1. OH-terminated amorphous HfO$_{2}$ (6.7 OH nm⁻²), C atom (in CO2; bonded to 2 O, and to O of the surface) of reacted CO2 (turned into CHO3 (with OH from the slab, on Hf)), coverage 0.84 per nm²: PBEsol ΔSCF on r2SCAN+rVV10 geometries (remark: its lab check passed, but had no case like this; one small patch, and a learned potential made the glass; other products may be lower; less sure, as electrons probably drifted into a level that the hole pulls down) core-level C 1s binding energy (from the vacuum level of the adsorbate-free surface, calibrated to one measured line) 293.92 eV
2. amorphous SiO$_{2}$ surface with an OH density of 4.1 nm⁻², reaction O-H* + SiH4 → O-SiH3* + H2, 1.45 nm² cell, gas at 10 Pa: transition-state theory on ωB97M-V//r2SCAN+rVV10 (remark: r2SCAN+rVV10 missed its lab check on sticking probabilities; one patch of a glass that a learned potential made; the slab has a lower form) log10 of the net rate per site in s⁻¹, ignoring competing reactions (150 °C) -15.3, log10 of the net rate per site in s⁻¹, ignoring competing reactions (250 °C) -12.2, log10 of the net rate per site in s⁻¹, ignoring competing reactions (350 °C) -10.1, log10 of the net rate per site in s⁻¹, ignoring competing reactions (450 °C) -8.5
3. gas-phase dissociative ionization e⁻ + SiMe(NH2)2 → SiMe(NH2)⁺ + NH2 + 2 e⁻: PBE0-D3(BJ)//ωB97X-D3(BJ) (remark: not checked against measurements) thermochemical threshold energy at 0 K 10.63 eV
4. the gas-phase ion-pair formation e⁻ + CF3COOH → CF3⁻ + HOCO⁺ + e⁻, parent molecule: trifluoroacetic acid: B2GP-PLYP-D3(BJ)//ωB97X-D3(BJ) (remark: not checked against measurements) thermochemical threshold energy at 0 K 10.07 eV
5. amorphous InGaZnO_x (In/Ga/Zn molar ratio 4/1/1), O atom (bonded to 1 In, 1 Ga and 1 Zn; to 3 In and 1 Ga without the defect; 2.33 Å from the defect) at an O vacancy holding one H (charge -1; as H on metal; the missing O was bonded to 3 In and 1 Ga; nearest metals In at 1.6 Å, In at 1.7 Å, In at 2.5 Å, In at 3.3 Å and In at 3.4 Å): LAK on r2SCAN geometries (remark: such values missed their lab check; a learned potential made the glass; it may ionize in a larger cell; metals trap two of the electrons, and in HSE06 such forms are almost never as stable as charge +1) quadrupole coupling C_Q of ¹⁷O 2.68 MHz
6. the aqueous cleavage of the Si-N bond of SiF3-NHSiH3 (a cluster model of silicon nitride) by HF2⁻ with NH4⁺, 3 further explicit waters, etchant at 1 mol/L, its parts already together, associative path: ωB97M-V/C-PCM//B3LYP-D4 (remark: this method missed its lab check; the vibrations don't confirm a saddle) Gibbs energy of the first transition state relative to the separated reactants (Si-F forms, 25 °C) 34.4 kJ/mol
7. Cu [#225], (111) cleavage through a layer of substitutional Be on Cu sites, 4.52 Be per nm² or 1 per 4 primitive cells of the plane, neutral cell, cut between atomic planes 2.06 Å apart: r²SCAN rigid separation energy (at a rigid opening of 2.2 Å) 2.982 J/m², rigid separation energy (rigidly separated, far apart) 3.259 J/m²
8. gas-phase reaction TiCp(NMe2)3 + H2O → TiCp(NMe2)2(OH) + HNMe2: ωB97M-V//PBE0-D3(BJ) (remark: not checked against measurements) reaction enthalpy at 298 K -55.4 kJ/mol, Gibbs energy of reaction at 298 K and 1 bar -63 kJ/mol, Gibbs energy of reaction at 500 K and 1 bar -69 kJ/mol, Gibbs energy of reaction at 700 K and 1 bar -75 kJ/mol
9. Ca in place of Ga at the 180° domain wall on (21-30) in wurtzite GaN, an IDB* with a kink every 2½ cells, whose step moves those kinks, charge -1, one defect per 87 Å² of wall: r2SCAN+rVV10 (remark: not checked against measurements) barrier for the same area of wall without the defect 1.138 eV
10. zinc-blende InP [F-43m], interstitial P, charge 0, spin 1/2, about Cs symmetry, nucleus: In with 5 P at 2.53 to 2.93 Å, 2.93 Å from the atom with the most spin, mean of 2 alike: HSE06 (remark: the isotropic part lacks core polarization) isotropic ¹¹⁵In hyperfine coupling a -37.3 MHz, axial ¹¹⁵In hyperfine coupling b (A∥ = a + 2b) -5.96 MHz
11. Si-N bond scission by aqueous HF in Si(NH$_{2}$)$_{3}$-N(SiH$_{3}$)$_{2}$ (a model cluster for Si3N4), 3 further explicit waters, etchant at 1 mol/L, associative path: DLPNO-CCSD(T)/CBS//B3LYP-D4 plus ωB97M-V/SMD solvation (remark: this method missed its lab check) Gibbs energy of the third intermediate relative to the separated reactants (adduct, 25 °C) -47.4 kJ/mol, Gibbs energy of the fourth transition state relative to the separated reactants (2 H transfers, 25 °C) 28.6 kJ/mol, Gibbs energy of the fourth intermediate relative to the separated reactants (adduct, 25 °C) 15.7 kJ/mol, Gibbs energy of the product complex relative to the separated reactants (25 °C) -70.6 kJ/mol
12. Cl⁺ fragment ion production via e⁻ + PtCl(CO) → Pt(CO) + Cl⁺ + 2e⁻ in the gas phase: r2SCAN-D4//ωB97X-D3(BJ) (remark: not checked against measurements) thermochemical threshold energy at 0 K 16.20 eV
13. single Ni atom adsorbed on graphene: r2SCAN+rVV10 distance to the nearest C atom (at the easiest hop's saddle) 1.91 Å, height above the clean surface's outermost atom (at the easiest hop's saddle) 1.85 Å, Bader charge (at the easiest hop's saddle) 0.37 e, magnitude of its Hirshfeld spin moment (at the easiest hop's saddle) 0.00 μB
14. P21/c Hf$_{0.5}$Zr$_{0.5}$O$_{2}$ with 12.5% of the cations replaced by Tb, charge-balanced by O vacancies at 3.12% site concentration, stress-free, one quasi-random Hf14Zr14Tb4O62 cell: PBEsol mean static permittivity (at fixed strain) 19.2, lowest principal static permittivity (at fixed strain) 16.5, middle principal static permittivity (at fixed strain) 19.7, highest principal static permittivity (at fixed strain) 21.5
15. AlN(10$\bar{1}$0) with OH on every surface Al and H on every surface N, one per atom, reaction O-H* + MoO2Cl2 → O-MoO2Cl* + HCl (first ligand exchange), 0.93 nm² cell: RPBE//r2SCAN+rVV10 (remark: not checked against measurements) adsorption energy before reaction (negative if bound) 0.04 eV, reaction energy (from the separated reactants to the separated products) 0.31 eV, reaction energy (from the separated reactants to the separated products, at the best site found) 0.22 eV, reaction energy (from the separated reactants to the adsorbed products, before desorption) 0.48 eV, desorption energy of the gaseous product -0.17 eV
16. the gas-phase dissociative ionization e⁻ + SbF2Br → SbFBr⁺ + F + 2 e⁻: CCSD(T)//ωB97X-D3(BJ) (remark: not checked against measurements) thermochemical threshold energy at 0 K 13.10 eV